Relaxed structures from a DFT study of an O vacancy in a stack of amorphous Ta2O5 between TiN(001) electrodes with 5.2 more O per nm²

They can include metastable forms and reference structures, such as a clean host or a free molecule. Learned potentials proposed many of the starting structures, and made any amorphous part.

A periodic cell (N65O111Ta40Ti65), relaxed in r2SCAN:
281
Lattice="10.79 0 0 0 10.79 0 -1.1909 1.031 29.9205" pbc="T T T"
Ti 7.971 9.638 0.037
Ti 9.667 1.353 0.079
Ti 0.572 3.802 0.088
Ti 6.347 7.167 0.121
Ti 10.446 7.887 0.088
Ti 7.182 2.892 0.208
N 2.643 4.211 0.165
N 0.085 5.884 0.247
N 4.24 6.703 0.223
N 8.409 7.506 0.249
Ti 1.356 10.443 0.17
N 0.978 1.742 0.296
N 5.071 2.538 0.272
N 9.241 3.361 0.328
N 6.776 5.025 0.323
N 1.819 8.389 0.291
N 5.945 9.229 0.295
N 10.073 10.031 0.292
N 3.429 0.1 0.389
Ti 5.509 0.488 0.41
N 7.583 0.855 0.358
N 9.675 1.312 2.344
N 7.17 2.962 2.348
N 0.544 3.81 2.287
Ti 2.626 4.214 2.3
N 4.683 4.633 2.275
N 8.832 5.455 2.319
Ti 0.112 5.87 2.319
N 2.194 6.284 2.284
Ti 4.251 6.678 2.305
N 6.337 7.113 2.293
Ti 8.416 7.521 2.345
N 10.493 7.941 2.29
Ti 1.81 8.348 2.327
N 3.857 8.777 2.32
N 8.006 9.599 2.327
N 1.353 10.438 2.309
N 5.514 0.485 2.35
Ti 7.639 0.875 2.417
Ti 0.967 1.747 2.358
N 3.023 2.154 2.369
Ti 5.046 2.606 2.378
Ti 9.261 3.399 2.376
Ti 6.764 5.063 2.353
Ti 5.92 9.15 2.382
Ti 10.081 10.022 2.351
Ti 3.396 10.868 2.397
Ti 5.52 0.479 4.434
Ti 0.535 3.818 4.445
N 2.614 4.219 4.422
Ti 4.685 4.631 4.447
N 0.113 5.874 4.43
N 4.269 6.699 4.435
Ti 6.343 7.117 4.43
N 1.775 8.361 4.431
Ti 1.36 10.431 4.435
N 7.594 0.894 4.502
Ti 9.662 1.32 4.481
N 0.949 1.728 4.46
Ti 3.031 2.147 4.527
N 5.101 2.559 4.481
Ti 7.172 2.974 4.476
N 9.25 3.39 4.477
N 6.757 5.045 4.484
Ti 8.83 5.455 4.455
Ti 2.188 6.288 4.462
N 8.413 7.53 4.458
Ti 10.486 7.935 4.458
Ti 3.853 8.772 4.479
N 5.931 9.189 4.47
Ti 8.006 9.606 4.469
N 10.075 10.025 4.461
N 3.437 10.853 4.482
Ti 2.628 4.221 6.544
Ti 0.077 5.868 6.534
Ti 4.308 6.672 6.547
Ti 1.773 8.381 6.522
N 5.523 0.482 6.6
Ti 7.602 0.891 6.593
N 9.658 1.319 6.64
Ti 0.921 1.699 6.56
N 3.033 2.138 6.628
Ti 5.143 2.574 6.592
Ti 9.226 3.403 6.593
N 0.533 3.803 6.582
N 4.695 4.624 6.61
Ti 6.764 5.065 6.619
N 8.822 5.467 6.596
N 2.192 6.287 6.583
N 6.34 7.113 6.6
Ti 8.378 7.517 6.588
N 10.478 7.951 6.583
N 3.855 8.765 6.579
Ti 5.943 9.191 6.577
N 8.006 9.611 6.62
Ti 10.071 10.044 6.56
N 1.36 10.438 6.583
Ti 3.443 10.85 6.567
N 7.181 2.981 6.654
N 0.975 1.71 8.607
Ti 3.024 2.127 8.621
N 9.274 3.429 8.627
N 2.617 4.206 8.574
N 0.099 5.878 8.603
N 4.266 6.67 8.637
N 8.392 7.525 8.637
N 1.755 8.353 8.562
N 5.919 9.189 8.587
N 3.436 10.856 8.642
N 7.6 0.901 8.706
N 5.12 2.547 8.685
N 6.747 5.077 8.727
Ti 2.19 6.275 8.721
Ti -0.263 7.964 8.701
Ti 3.823 8.729 8.693
N 10.074 10.053 8.652
Ti 0.531 3.835 8.767
Ti 9.7 1.311 8.922
Ti 7.214 2.997 8.897
Ti 8.008 9.617 8.925
Ti 1.344 10.441 8.926
Ti 5.534 0.463 8.958
Ti 4.624 4.591 9.009
Ti 6.29 7.131 9.015
Ti 8.85 5.533 9.1
O 3.641 8.788 10.524
O 0.664 3.739 10.571
O 2.162 6.156 10.633
O -0.299 7.995 10.56
O 7.538 3.159 10.72
O 7.781 9.517 10.732
O 1.611 10.445 10.69
O 5.268 10.989 10.703
O 10.007 1.487 10.774
O 4.26 4.3 10.792
O 6.166 7.448 10.791
O 9.005 5.823 10.888
O 3.231 1.704 11.178
Ta 3.462 10.423 11.373
Ta 0.189 2.552 11.973
Ta 9.852 7.215 12.063
Ta 6.697 8.777 12.134
Ta 3.931 3.077 12.277
Ta 2.184 5.685 12.369
O 5.758 2.776 12.485
Ta 7.56 3.472 12.565
O 9.573 3.478 12.707
O 2.011 3.713 12.677
O 4.776 9.486 12.658
O 0.38 6.037 12.836
O 8.169 7.77 12.819
O 2.921 7.251 13.04
O -0.077 8.735 12.985
O 0.821 1.125 13.101
O 6.986 5.143 13.206
O 2.58 10.027 13.17
O 7.052 10.372 13.213
O 4.124 4.997 13.334
O 5.648 7.566 13.636
Ta 0.652 10.158 13.909
O 3.84 2.054 14.046
O 7.765 2.236 13.996
Ta 3.787 8.587 14.107
O 9.535 10.755 14.095
Ta 5.568 5.769 14.397
Ta 7.857 11.255 14.642
O 1.733 8.521 14.934
O 5.682 3.976 15.364
O 4.201 6.898 15.456
O 4.27 9.767 15.554
O 6.031 1.047 15.729
Ta 4.613 2.456 15.655
O 7.059 6.312 15.827
O 9.743 7.928 15.797
O 7.267 9.689 15.802
O 0.544 10.518 15.812
O 3.137 3.559 16.191
O 1.026 5.816 16.167
Ta 0.847 7.642 16.428
O 8.901 1.09 16.478
O 0.591 2.755 16.532
Ta 7.985 8.054 16.509
Ta 0.06 1.093 17.036
Ta 5.42 10.293 17.024
O 5.782 8.379 17.219
Ta 1.793 4.314 17.27
O 2.541 8.032 17.339
O 4.187 1.351 17.352
O 7.618 3.32 17.474
O 5.271 5.418 17.504
Ta 4.138 7.009 17.498
Ta 7.081 5.132 17.639
O 8.408 6.523 17.862
O 2.88 5.605 18.038
O 8.561 8.956 18.032
O 1.555 11.255 18.109
O 6.758 11.161 18.236
Ta 8.094 1.659 18.292
O 0.143 7.709 18.25
O 4.152 10.088 18.619
O 9.919 1.27 18.729
O 2.482 2.959 18.727
O 0.432 4.419 18.72
Ta 3.059 1.045 19.036
O 4.612 7.523 19.243
Ta 9.382 7.68 19.357
O 6.957 5.161 19.492
O 7.979 2.348 20.067
Ta 1.13 3.604 20.249
O 7.444 7.942 20.201
Ta 3.667 8.791 20.279
O 9.199 6.189 20.433
O 2.393 10.275 20.481
O 4.423 1.214 20.561
O 1.7 1.762 20.628
O 9.791 8.921 20.832
O 2.351 4.728 21.016
Ta 7.185 6.238 21.134
O 2.755 7.434 21.099
O -0.49 3.4 21.238
O 7.157 10.512 21.172
O 5.311 5.984 21.471
O 4.805 9.308 21.641
Ta 8.456 3.041 21.814
Ta 5.711 11.488 21.846
Ta 8.251 9.107 21.888
O 7.863 4.73 22.198
Ta 3.513 5.869 22.215
Ta 1.886 11.359 22.191
O 6.6 2.232 22.25
O 7.607 7.515 22.648
O 0.248 11.375 22.888
O 2.921 1.811 23.123
O 1.759 6.019 23.229
O 2.529 9.81 23.233
O 3.905 4.345 23.261
O 9.006 2.195 23.379
O 4.123 7.337 23.4
O 8.803 10.092 23.366
O 5.297 10.774 23.569
Ta 4.167 9.172 23.744
Ta 9.608 11.532 24.514
Ta 3.355 3.043 24.645
Ta 1.187 5.93 24.948
O 1.934 4.017 25.144
O 0.355 7.641 25.053
O -0.502 5.089 25.367
O 0.327 1.325 25.494
O 4.124 8.945 25.594
O 4.795 3.658 25.735
O 8.348 1.311 25.823
O 3.049 1.464 25.773
O 5.538 6.499 25.93
O 9.496 10.028 25.911
O 7.499 4.46 25.959
O 2.554 6.562 26.083
O 1.255 9.812 26.338
O 9.115 7.236 26.526
Ta -0.157 8.577 26.636
Ta 8.987 5.43 26.71
Ta 5.862 4.748 26.843
Ta 4.168 7.368 26.759
Ta 1.659 11.635 26.899
Ta 8.784 11.207 27.51
O 1.874 2.523 28.044
O 4.129 5.695 28.006
O 7.344 5.959 28.054
O 0.797 7.62 28.052
O 7.068 10.704 28.136
O -0.053 11.482 28.134
O 8.556 2.205 28.23
O -0.796 4.846 28.16
O 4.934 8.261 28.2
O 9.381 9.273 28.193
O 2.713 10.534 28.185
O 5.93 3.631 28.302
Ti 1.843 3.079 29.73
Ti 3.567 5.608 29.849
Ti 7.566 6.389 29.818
Ti 1.041 7.381 29.84
Ti 2.681 9.922 29.861

A periodic cell (N65O111Ta40Ti65), relaxed in HSE06:
281
Lattice="10.79 0 0 0 10.79 0 -1.1909 1.031 29.9205" pbc="T T T"
Ti 9.669 1.375 0.108
Ti 0.593 3.835 0.108
Ti 6.35 7.193 0.147
Ti 10.447 7.877 0.126
Ti 7.976 9.667 0.076
Ti 7.172 2.879 0.236
N 2.645 4.214 0.198
N 4.254 6.71 0.246
Ti 1.353 10.422 0.198
N 0.98 1.752 0.329
N 5.079 2.543 0.297
N 6.779 5.032 0.347
N 0.085 5.888 0.27
N 8.413 7.514 0.277
N 1.827 8.404 0.315
N 5.958 9.24 0.319
N 10.089 10.041 0.314
N 3.439 0.112 0.426
Ti 5.531 0.495 0.448
N 7.592 0.86 0.377
N 9.248 3.367 0.356
N 9.682 1.318 2.341
N 0.546 3.821 2.29
Ti 2.621 4.205 2.315
N 4.689 4.638 2.264
N 8.838 5.461 2.313
Ti 0.093 5.884 2.344
N 2.201 6.294 2.29
Ti 4.29 6.656 2.323
N 6.34 7.119 2.281
N 10.498 7.949 2.292
N 3.863 8.787 2.316
N 8.016 9.608 2.332
N 1.359 10.446 2.301
Ti 3.358 0.116 2.417
N 5.52 0.495 2.356
Ti 7.67 0.873 2.443
Ti 0.966 1.74 2.365
N 3.03 2.168 2.362
Ti 5.048 2.651 2.404
N 7.179 2.968 2.353
Ti 9.277 3.404 2.384
Ti 6.781 5.103 2.363
Ti 8.391 7.528 2.354
Ti 1.844 8.378 2.355
Ti 5.907 9.12 2.402
Ti 10.123 10.033 2.363
Ti 5.56 0.483 4.438
Ti 0.556 3.872 4.438
N 2.624 4.228 4.407
Ti 4.67 4.636 4.43
Ti 8.874 5.444 4.443
N 0.117 5.878 4.42
Ti 2.158 6.307 4.446
N 4.271 6.715 4.43
Ti 6.361 7.148 4.405
Ti 10.497 7.896 4.443
N 1.775 8.365 4.425
Ti 1.355 10.41 4.416
N 7.6 0.904 4.491
Ti 9.625 1.345 4.46
N 0.954 1.74 4.451
Ti 3.062 2.148 4.521
N 5.103 2.563 4.464
Ti 7.155 2.939 4.466
N 9.253 3.398 4.465
N 6.76 5.046 4.473
N 8.424 7.537 4.45
Ti 3.856 8.78 4.461
N 5.942 9.199 4.462
Ti 8.007 9.657 4.457
N 10.073 10.03 4.454
N 3.446 10.851 4.468
Ti 7.627 0.884 6.54
Ti 0.913 1.68 6.527
Ti 5.148 2.603 6.54
Ti 2.619 4.194 6.504
Ti 0.064 5.878 6.49
Ti 4.345 6.648 6.509
Ti 1.802 8.416 6.482
Ti 5.912 9.169 6.542
Ti 10.111 10.063 6.532
Ti 3.406 10.888 6.532
N 5.528 0.486 6.569
N 9.659 1.323 6.616
N 3.034 2.15 6.603
N 7.188 2.984 6.626
Ti 9.23 3.404 6.567
N 0.534 3.813 6.554
N 4.697 4.627 6.592
Ti 6.781 5.093 6.59
N 8.831 5.474 6.573
N 2.2 6.286 6.562
N 6.34 7.122 6.582
Ti 8.354 7.524 6.561
N 10.488 7.958 6.556
N 3.854 8.768 6.556
N 8.009 9.616 6.597
N 1.363 10.438 6.568
N 2.615 4.205 8.529
N 1.76 8.359 8.524
N 5.915 9.187 8.532
N 0.993 1.711 8.551
Ti 3.041 2.135 8.572
N 5.118 2.546 8.616
N 9.27 3.43 8.572
N 0.104 5.886 8.562
N 4.275 6.682 8.586
N 8.392 7.529 8.579
N 10.08 10.059 8.597
N 3.421 10.866 8.588
N 7.607 0.905 8.665
Ti 0.552 3.858 8.713
N 6.756 5.087 8.661
Ti 2.189 6.279 8.699
Ti -0.24 7.943 8.658
Ti 3.809 8.723 8.668
Ti 7.201 2.968 8.838
Ti 5.541 0.465 8.885
Ti 9.672 1.332 8.89
Ti 4.625 4.591 8.922
Ti 6.29 7.15 8.949
Ti 8.018 9.649 8.85
Ti 1.341 10.448 8.88
Ti 8.855 5.53 9.03
O 0.611 3.737 10.493
O -0.29 7.987 10.501
O 3.646 8.828 10.476
O 2.22 6.133 10.625
O 1.614 10.45 10.625
O 5.245 11.01 10.619
O 10.004 1.494 10.696
O 7.503 3.138 10.663
O 4.318 4.238 10.679
O 6.163 7.453 10.7
O 7.753 9.546 10.665
O 8.998 5.828 10.793
O 3.211 1.72 11.15
Ta 3.452 10.47 11.327
Ta 0.183 2.561 11.92
Ta 9.834 7.215 11.995
Ta 6.69 8.79 12.037
Ta 3.932 3.138 12.223
Ta 2.167 5.69 12.366
O 5.729 2.742 12.455
Ta 7.529 3.425 12.501
O 9.539 3.438 12.648
O 1.943 3.699 12.584
O 4.776 9.559 12.605
O 8.122 7.746 12.705
O 0.325 6.026 12.77
O -0.141 8.738 12.926
O 0.755 1.08 12.994
O 6.945 5.087 13.132
O 2.775 7.287 13.108
O 2.555 9.993 13.129
O 4.011 5.001 13.187
O 7.063 10.3 13.228
O 5.513 7.544 13.443
O 7.743 2.181 13.933
Ta 0.623 10.142 13.863
O 3.804 2.053 13.983
Ta 3.816 8.585 14.008
O 9.509 10.699 14.141
Ta 5.636 5.816 14.382
Ta 7.838 11.231 14.632
O 1.516 8.551 14.98
O 5.517 4.008 15.262
O 4.217 6.902 15.398
O 7.016 6.515 15.513
O 4.231 9.72 15.518
Ta 4.545 2.441 15.589
O 5.972 1.033 15.698
O 0.631 10.765 15.702
O 7.242 9.704 15.843
O 9.66 7.923 15.876
O 3.015 3.413 16.167
O 0.992 5.766 16.197
O 8.874 1.104 16.483
Ta 0.783 7.586 16.451
Ta 7.885 8.033 16.506
O 0.456 2.832 16.68
Ta 0.03 1.108 17.042
Ta 5.357 10.311 16.983
O 5.737 8.379 17.196
O 4.169 1.303 17.335
Ta 1.787 4.28 17.292
O 2.498 7.959 17.308
Ta 4.14 7.028 17.438
O 5.45 5.519 17.463
O 7.556 3.227 17.565
O 8.285 6.418 17.846
O 3.011 5.527 17.913
Ta 7.081 4.991 18.03
O 8.425 8.841 18.116
O 1.541 11.289 18.123
O 6.706 11.101 18.241
Ta 8.076 1.542 18.332
O 0.061 7.675 18.276
O 4.112 10.068 18.613
O 9.86 1.031 18.731
O 2.491 2.957 18.76
O 0.53 4.508 18.811
Ta 3.052 1.01 19.05
O 4.538 7.509 19.214
Ta 9.316 7.65 19.385
O 6.866 4.947 19.802
O 8.055 2.281 20.09
Ta 1.208 3.623 20.298
Ta 3.691 8.787 20.311
O 9.118 6.12 20.417
O 7.421 7.896 20.362
O 2.421 10.275 20.506
O 4.466 1.178 20.567
O 1.759 1.767 20.661
O 9.797 8.849 20.851
O 2.417 4.739 21.081
O -0.434 3.387 21.249
O 2.795 7.447 21.159
O 7.219 10.479 21.253
Ta 7.233 6.229 21.365
O 5.362 6.029 21.615
O 4.838 9.311 21.662
Ta 8.516 3.012 21.835
Ta 5.753 11.478 21.853
Ta 8.308 9.084 21.963
O 6.638 2.227 22.227
Ta 1.933 11.381 22.233
O 7.963 4.695 22.329
Ta 3.532 5.891 22.302
O 7.71 7.491 22.799
O 0.312 11.39 22.939
O 2.95 1.833 23.177
O 3.922 4.37 23.329
O 1.788 6.046 23.293
O 2.577 9.833 23.258
O 9.036 2.133 23.367
O 8.907 10.058 23.407
O 4.143 7.37 23.462
O 5.338 10.787 23.579
Ta 4.204 9.198 23.785
Ta 9.656 11.523 24.578
Ta 3.369 3.06 24.71
Ta 1.204 5.955 25.011
O 0.371 7.654 25.12
O 1.959 4.047 25.196
O -0.476 5.114 25.433
O 0.358 1.325 25.539
O 4.159 8.964 25.626
O 3.053 1.494 25.837
O 4.812 3.676 25.782
O 8.397 1.325 25.861
O 7.508 4.497 26
O 5.55 6.514 25.977
O 9.507 10.039 25.964
O 2.567 6.591 26.138
O 1.256 9.826 26.407
O 9.126 7.254 26.572
Ta -0.143 8.588 26.705
Ta 8.992 5.456 26.755
Ta 4.188 7.387 26.799
Ta 5.874 4.769 26.893
Ta 1.679 11.641 26.971
Ta 8.794 11.213 27.561
O 4.151 5.714 28.041
O 1.881 2.526 28.111
O 7.359 5.964 28.1
O 0.796 7.63 28.109
O -0.796 4.86 28.201
O 4.942 8.281 28.232
O 9.392 9.288 28.238
O 2.723 10.553 28.242
O 7.083 10.72 28.181
O -0.042 11.495 28.174
O 8.565 2.206 28.273
O 5.94 3.642 28.336
Ti 1.86 3.075 29.788
Ti 3.584 5.615 29.884
Ti 7.569 6.375 29.867
Ti 1.051 7.408 29.897
Ti 2.689 9.937 29.917

A periodic cell (N65O111Ta40Ti65), relaxed in HSE06:
281
Lattice="10.79 0 0 0 10.79 0 -1.1909 1.031 29.9205" pbc="T T T"
Ti 9.668 1.361 0.111
Ti 0.595 3.822 0.112
Ti 10.453 7.873 0.123
Ti 7.986 9.657 0.081
Ti 7.178 2.868 0.244
N 2.646 4.207 0.208
Ti 6.346 7.189 0.15
Ti 1.348 10.413 0.199
N 0.985 1.743 0.335
N 5.082 2.533 0.307
N 0.087 5.88 0.277
N 4.259 6.7 0.254
N 8.416 7.506 0.283
N 1.829 8.396 0.321
N 5.96 9.232 0.324
N 10.092 10.029 0.326
N 3.445 0.106 0.432
N 7.596 0.852 0.384
N 9.253 3.359 0.362
N 6.784 5.023 0.353
Ti 5.54 0.486 0.456
N 0.55 3.813 2.299
Ti 2.617 4.194 2.319
N 4.693 4.63 2.278
N 8.844 5.452 2.322
Ti 0.091 5.88 2.349
N 2.206 6.286 2.301
Ti 4.296 6.648 2.332
N 6.343 7.11 2.289
N 10.502 7.941 2.301
N 3.867 8.779 2.327
N 8.019 9.6 2.343
N 1.363 10.437 2.308
Ti 3.366 0.107 2.423
N 5.524 0.488 2.365
N 9.685 1.309 2.354
Ti 0.979 1.729 2.374
N 3.035 2.161 2.373
Ti 5.045 2.642 2.412
N 7.183 2.96 2.364
Ti 9.288 3.401 2.393
Ti 6.793 5.095 2.37
Ti 8.394 7.515 2.36
Ti 1.848 8.372 2.361
Ti 5.911 9.114 2.409
Ti 10.126 10.019 2.375
Ti 7.667 0.868 2.454
Ti 5.574 0.474 4.446
Ti 0.56 3.86 4.449
N 2.63 4.22 4.415
Ti 4.677 4.635 4.443
N 0.121 5.869 4.428
N 4.276 6.706 4.439
Ti 6.361 7.141 4.414
N 1.778 8.357 4.431
Ti 1.354 10.404 4.425
N 7.606 0.895 4.505
Ti 9.623 1.337 4.474
N 0.956 1.733 4.459
Ti 3.067 2.146 4.538
N 5.111 2.556 4.474
Ti 7.163 2.93 4.478
N 9.256 3.391 4.477
N 6.764 5.039 4.484
Ti 8.87 5.433 4.454
Ti 2.17 6.298 4.458
N 8.43 7.529 4.46
Ti 10.508 7.892 4.456
Ti 3.853 8.762 4.473
N 5.946 9.19 4.472
Ti 8.018 9.652 4.466
N 10.078 10.023 4.464
N 3.452 10.843 4.477
Ti 0.931 1.67 6.538
Ti 2.62 4.179 6.515
Ti 0.059 5.873 6.5
Ti 4.358 6.636 6.518
Ti 1.807 8.416 6.488
Ti 10.113 10.051 6.542
Ti 3.418 10.883 6.543
N 5.536 0.479 6.586
Ti 7.62 0.879 6.554
N 9.664 1.316 6.632
N 3.041 2.143 6.61
Ti 5.145 2.599 6.557
N 7.193 2.978 6.643
Ti 9.238 3.404 6.582
N 0.54 3.805 6.571
N 4.702 4.619 6.604
Ti 6.791 5.082 6.613
N 8.835 5.466 6.589
N 2.204 6.278 6.565
N 6.345 7.112 6.593
Ti 8.354 7.512 6.574
N 10.491 7.951 6.566
N 3.862 8.759 6.564
Ti 5.923 9.162 6.555
N 8.013 9.609 6.607
N 1.369 10.432 6.578
N 2.624 4.198 8.541
N 1.764 8.357 8.528
N 5.922 9.175 8.548
N 0.998 1.702 8.563
Ti 3.052 2.13 8.57
N 9.284 3.428 8.59
N 0.106 5.879 8.573
N 4.281 6.671 8.601
N 8.397 7.517 8.595
N 10.087 10.052 8.608
N 3.431 10.856 8.603
N 7.609 0.899 8.684
N 5.12 2.547 8.651
Ti 0.559 3.845 8.727
N 6.761 5.083 8.681
Ti 2.192 6.272 8.682
Ti -0.232 7.944 8.66
Ti 3.812 8.71 8.664
Ti 5.551 0.451 8.903
Ti 9.672 1.316 8.877
Ti 7.207 2.968 8.868
Ti 8.025 9.638 8.883
Ti 1.349 10.446 8.896
Ti 4.61 4.591 8.966
Ti 6.292 7.142 8.981
Ti 8.869 5.53 9.051
O 0.68 3.704 10.521
O -0.291 8.012 10.509
O 3.646 8.786 10.477
O 2.187 6.154 10.6
O 1.632 10.446 10.641
O 5.263 10.977 10.639
O 10 1.473 10.717
O 7.528 3.16 10.681
O 4.267 4.28 10.746
O 6.173 7.437 10.739
O 7.769 9.52 10.685
O 9.032 5.829 10.816
O 3.252 1.682 11.192
Ta 3.479 10.415 11.333
Ta 0.182 2.525 11.911
Ta 9.869 7.224 12.004
Ta 6.712 8.769 12.083
Ta 3.94 3.083 12.243
Ta 2.194 5.691 12.332
O 5.76 2.775 12.457
Ta 7.56 3.446 12.528
O 9.572 3.445 12.648
O 2.031 3.731 12.629
O 4.787 9.472 12.612
O 8.177 7.748 12.738
O 0.387 6.039 12.768
O -0.079 8.729 12.949
O 0.806 1.097 13.032
O 2.91 7.244 13.05
O 2.593 10.007 13.135
O 7.009 5.107 13.208
O 7.073 10.313 13.216
O 4.151 5.006 13.295
O 5.651 7.553 13.592
O 7.772 2.184 13.929
Ta 0.665 10.146 13.876
O 3.85 2.088 14.031
Ta 3.81 8.582 14.071
O 9.54 10.717 14.102
Ta 5.581 5.764 14.366
Ta 7.871 11.227 14.628
O 1.697 8.537 14.927
O 5.662 3.985 15.354
O 4.23 6.9 15.427
O 4.29 9.748 15.523
Ta 4.611 2.457 15.642
O 6.026 1.04 15.705
O 0.606 10.628 15.747
O 7.072 6.318 15.821
O 9.746 7.936 15.806
O 7.278 9.693 15.817
O 3.132 3.517 16.212
O 1.032 5.794 16.175
Ta 0.856 7.614 16.422
O 8.915 1.115 16.452
Ta 7.994 8.047 16.511
O 0.573 2.794 16.573
Ta 0.074 1.115 17.019
Ta 5.419 10.308 17.003
O 5.776 8.389 17.21
O 4.203 1.324 17.339
Ta 1.82 4.311 17.298
O 2.549 8.008 17.297
O 7.622 3.322 17.479
O 5.297 5.445 17.499
Ta 4.166 7.029 17.469
Ta 7.094 5.134 17.639
O 8.426 6.511 17.848
O 2.918 5.606 18.006
O 8.553 8.928 18.044
O 1.569 11.289 18.112
O 0.149 7.708 18.233
O 6.764 11.167 18.211
Ta 8.105 1.651 18.273
O 4.156 10.087 18.615
O 9.909 1.21 18.699
O 2.516 2.958 18.757
O 0.498 4.435 18.768
Ta 3.077 1.025 19.047
O 4.591 7.532 19.228
Ta 9.396 7.663 19.351
O 6.971 5.169 19.484
O 8.029 2.331 20.052
O 7.484 7.92 20.228
Ta 1.196 3.604 20.28
Ta 3.692 8.79 20.298
O 9.223 6.167 20.412
O 2.423 10.275 20.489
O 4.47 1.177 20.573
O 1.769 1.762 20.661
O 9.833 8.879 20.831
O 2.393 4.732 21.067
Ta 7.231 6.209 21.14
O 2.811 7.436 21.14
O -0.434 3.361 21.243
O 7.219 10.464 21.205
O 5.359 5.962 21.496
O 4.845 9.309 21.64
Ta 8.511 2.997 21.804
Ta 5.765 11.448 21.841
Ta 8.32 9.069 21.914
O 6.659 2.188 22.228
O 7.914 4.683 22.169
Ta 1.94 11.362 22.224
Ta 3.569 5.867 22.252
O 7.683 7.471 22.654
O 0.319 11.362 22.935
O 2.957 1.81 23.176
O 2.601 9.807 23.233
O 3.934 4.348 23.303
O 1.824 6.05 23.285
O 9.043 2.142 23.372
O 4.205 7.339 23.412
O 8.881 10.05 23.388
O 5.363 10.748 23.572
Ta 4.228 9.165 23.758
Ta 9.637 11.51 24.546
Ta 3.378 3.053 24.69
Ta 1.223 5.949 24.99
O 0.381 7.645 25.116
O 1.968 4.039 25.173
O -0.463 5.105 25.425
O 0.34 1.308 25.534
O 4.168 8.93 25.603
O 3.045 1.495 25.834
O 4.82 3.666 25.774
O 8.381 1.293 25.851
O 7.522 4.476 26.007
O 5.562 6.497 25.988
O 9.512 10.019 25.957
O 2.579 6.577 26.13
O 1.265 9.816 26.401
O 9.139 7.236 26.576
Ta 9.013 5.438 26.749
Ta -0.139 8.58 26.693
Ta 4.194 7.377 26.795
Ta 5.885 4.75 26.887
Ta 1.664 11.637 26.951
Ta 8.793 11.201 27.546
O 4.145 5.704 28.049
O 1.876 2.517 28.113
O 7.369 5.954 28.103
O 0.803 7.628 28.113
O -0.784 4.848 28.204
O 4.936 8.274 28.235
O 9.393 9.278 28.238
O 2.712 10.547 28.242
O 7.087 10.709 28.186
O -0.047 11.484 28.174
O 8.566 2.191 28.276
O 5.94 3.638 28.342
Ti 1.863 3.062 29.786
Ti 3.591 5.609 29.877
Ti 7.571 6.364 29.862
Ti 1.056 7.399 29.894
Ti 2.688 9.934 29.908
